DFT results

bare tetragonal W2N(001), of the β-Mo2N type, reaction MoO2Cl2 → MoO2Cl* + Cl*, 1.46 nm² cell
functional: rev-vdW-DF2//r2SCAN+rVV10
remark: r2SCAN+rVV10 missed its lab check on barriers; a lower path may exist; its electronic state is in doubt; the slab has a lower form
ΔE‡ (from the adsorbed state): 0.46 eV
transition-state energy relative to the separated reactants: -5.58 eV

o-hafnia (space group Pca2₁, orthorhombic), interstitial S (Sᵢ) diffusion, path: the lowest for long-range travel along one line, charge -2
functional: DFT (r2SCAN)
remark: a rival form or path lies close; not checked against measurements
diffusion barrier at -1.5% volume change under isotropic (hydrostatic) strain: 1.028 eV
diffusion barrier at +1.5% volume change under isotropic (hydrostatic) strain: 1.055 eV
migration energy at +2% biaxial strain in the (001) plane: 1.146 eV
hopping barrier at ε = -1% under uniaxial stress σ ∥ [100]: 1.061 eV
hopping barrier at ε = +1% under uniaxial stress σ ∥ [100]: 1.040 eV

HBr adsorbed on bare Ir(111), coverage 0.98 per nm², intact
functional: r2SCAN+rVV10
remark: at best metastable, as a reacted form is lower in r2SCAN+rVV10
adsorption-induced deformation energy of the surface: 0.04 eV
distortion energy of the adsorbate, E_dist,ads: 0.00 eV
interaction energy of the deformed adsorbate and surface: -0.51 eV
adsorption energy contribution from nonlocal vdW correlation: -0.24 eV
ΔZPE of adsorption: 0.02 eV
highest adsorbate harmonic frequency: 2470 1/cm

SrPtSi (space group P213), r2SCAN structure
functional: hybrid DFT (HSE06)
ballistic-limit conductance per cross-sectional area, current crossing the (001) plane: 0.171 ×10¹⁵ S/m²
ballistic-limit conductance per cross-sectional area, current crossing the (110) plane: 0.183 ×10¹⁵ S/m²
ballistic-limit conductance per cross-sectional area, current crossing the (111) plane: 0.190 ×10¹⁵ S/m²

TaNiP2 (space group Pnma), r2SCAN structure, axes b < a < c
functional: PBEsol + Boltzmann transport with a constant mean free path
remark: the same calculation in r2SCAN missed its lab check
295 K ordinary Hall coeff. (low field, B along a, − for electrons, + for holes): 11.1 ×10⁻¹⁰ m³/C
ordinary low-field Hall coefficient R_H for B ∥ b at 295 K (negative for electrons): 2.78 ×10⁻¹⁰ m³/C
initial slope dρ_H/dB of the ordinary Hall resistivity at 295 K for B ∥ c (negative if electron-like): 2.33 ×10⁻¹⁰ m³/C
295 K ordinary Hall coeff. (low field, avg. over directions, − for electrons, + for holes): 5.39 ×10⁻¹⁰ m³/C

a 3-atom W cluster on Ge(100)-(2×1), with one H on each dimer atom, lowest form found, including any reaction with the surface
functional: rev-vdW-DF2
remark: the same calculation in r2SCAN+rVV10 missed its lab check; may include a change of the surface itself; it reacts with the surface, and a lower structure may well be missing
energy gain per atom on clustering of isolated adatoms (positive if clustering is favorable): 1.44 eV
excess energy per atom relative to the bulk metal: 2.04 eV
E_b/n relative to isolated gas-phase atoms (positive = bound): 6.69 eV

the reaction Co(C2H4)Cl* → CoCl* + C2H4* on Co(0001)
functional: harmonic transition-state theory on optB88-vdW//rev-vdW-DF2
remark: the same calculation in rev-vdW-DF2 missed its lab check on barriers
log10(k_f/s⁻¹) at 200 °C: 9.5
log10(k_f/s⁻¹) at 300 °C: 10.1
log10(k_f/s⁻¹) at 400 °C: 10.5
log10(k_rev/s⁻¹) at 300 °C, per site at unit coverages: 11.7

amorphous Al2O3 with 7.2 OH per nm², reaction O-H* + Si3H8 → O-SiH(SiH3)2* + H2, 1.11 nm² cell
functional: r2SCAN+rVV10
remark: this method missed its lab check on barriers; a higher saddle may lie on the way; includes a surface proton's move; one patch of a glass that a learned potential made; other bonds change too; the slab has a lower form
ΔE‡ (from the adsorbed state): 0.94 eV

low-density a-InGaZnO₄ model with ρ = 5.24 g·cm⁻³, O atom (bonded to 4 In at 2.14 to 2.31 Å), defect-free, quenched sample 6
functional: LAK on r2SCAN geometries
remark: such values missed their lab check; a learned potential made the glass
¹⁷O NMR quadrupolar coupling parameter C_Q: 2.90 MHz

HfO₂ in the polar orthorhombic Pca2_1 structure with La replacing 12.5% and Ce replacing 6.25% of the cations, charge-balanced by vacancies on 3.12% of the O sites, stress-free, one quasi-random Hf26La4Ce2O62 cell, single domain, axis 1 the long one and 3 along the polarization as counted from fluorite
functional: DFT-PBEsol
remark: not checked against measurements; the polar phase is strongly distorted
piezoelectric modulus d33: -1.1 pm/V
piezoelectric modulus d31: -0.9 pm/V
piezoelectric modulus d32: -1.2 pm/V
piezoelectric modulus d15: 2.8 pm/V
piezoelectric modulus d24: 7.6 pm/V
effective piezoelectric coefficient d33,f of a clamped film along c: -1.82 pm/V

amorphous InGaZnO_x (In/Ga/Zn molar ratio 10/1/1), O atom (bonded to 4 In; 3.20 Å from the defect) at an O vacancy holding one H (charge +1; as H on metal; the missing O was bonded to 4 In; nearest metals In at 2.2 Å, In at 2.2 Å, In at 2.3 Å, In at 2.3 Å and In at 3.4 Å)
functional: HSE06 on r2SCAN geometries
remark: such values missed their lab check; a learned potential made the glass
¹⁷O NMR quadrupolar coupling parameter C_Q: 1.99 MHz

the gas-phase dissociation MoO2(OH) → MoO2 + OH
functional: B2GP-PLYP-D3(BJ)//ωB97X-D3(BJ)
remark: not checked against measurements
BDE(0 K): 4.91 eV

bare Ru(0001), reaction PC4H11O3* + PC4H10O3* → P2C8H19O5* + H2O* at a full inhibitor layer of butylphosphonic acid (bound by BuPO3H2 → PC4H10O3* + ½ H2; 5.7 per nm²), 1.57 nm² cell
functional: RPBE//r2SCAN+rVV10
remark: r2SCAN+rVV10 missed its lab check on layers' densities and losses; a lower path may exist; other bonds change too
energy barrier to reaction: 1.92 eV

α-quartz SiO2 (space group P3221), As on Si's site next to F on O's site, charge +1, spin 1/2, about C1 symmetry, nucleus: As with 3 O at 1.69 to 1.72 Å, part of the defect and with the most spin
functional: PBEsol on HSE06 geometries
remark: this charge is never the stable one; the isotropic part lacks core polarization; in a test radical the isotropic part was over 25% off the all-electron value
⁷⁵As isotropic hyperfine coupling constant a_iso: 3130 MHz
axial component T of the As-75 hyperfine tensor (A∥ = a_iso + 2T): 104 MHz

bare Cu(111), ordered monolayer of the phosphonic acid C4H11O3P (R-PO(OH)2 → RPO3* + H2, R = butyl), 5.21 molecules per nm², 2 per cell
functional: r2SCAN+rVV10 on rev-vdW-DF2 geometries
remark: not checked against measurements
bare-surface work function Φ_0: 4.95 eV

a free-standing (010) film of 2 cation layers cut from antipolar orthorhombic (Pbca) ZrO2, indexed on a 10.1 × 5.3 × 5.1 Å cell, bare
functional: r2SCAN+rVV10
remark: this method missed its lab check; the film left that phase as it relaxed, and what it became depends on the search
interlayer relaxation between cation layers 1 and 2 relative to the bulk (numbered from the surface, averaged over both faces): -11.4 %